When the etch step (*Ge)(*Si)SiF2 + F2(g) → (*Ge)SiF3 + *SiF (F2 breaking the Si-Si back bond; once the site has reacted with 1 F2; Ge in place of one of the site's Si neighbours) on F-Si(100) surface (2×1, 1 F on each dimer atom) (1.18 nm² cell) is calculated with r²SCAN+rVV10, the length of the new Si-F bond in the product (shorter of two) is 1.59 Å and the length of the new Si-F bond in the product (longer of two) is 1.65 Å.
We ran r²SCAN+rVV10 on the etch step (*O)3SiF + HF(g) + HF(g) → (*O)2SiF2 + *OH + HF(g) (HF breaking the Si-O back bond, with a second HF as the proton's relay) on amorphous SiO2 with 1.4 free OH per nm² (at the Si that starts bonded to F at 1.58, O at 1.63, O at 1.63 and O at 1.65 Å, whose 1.65 Å bond breaks, 1.45 nm² cell) (remark: one patch of a glass that a learned potential made; one site of one small amorphous model; other bonds change too; the surface is metastable, as it has a lower form) and found that its product Si-F bond length (new bond) is 1.58 Å and its product O-H bond length (new bond) is 0.96 Å.
We ran r²SCAN+rVV10 on the etch step (*N)2SiF2 + HF(g) + HF(g) → (*N)SiF3 + *NH + HF(g) (HF breaking the Si-N back bond, with a second HF as the proton's relay; once the site has reacted with 1 HF) on amorphous Si<sub>3</sub>N<sub>4</sub> functionalized with NH<sub>2</sub> (4.3/nm²) and NH (4.3/nm²) (at the Si that starts bonded to F at 1.59, F at 1.61, N at 1.73 and N at 1.75 Å, whose 1.73 Å bond breaks, 1.16 nm² cell) (remark: its edge-sharing tetrahedra may be unusually reactive; one patch of a glass that a learned potential made; one site of one small amorphous model; the surface is metastable, as it has a lower form) and found that its product Si-F bond length (new bond) is 1.58 Å and its product N-H bond length (new bond) is 1.02 Å.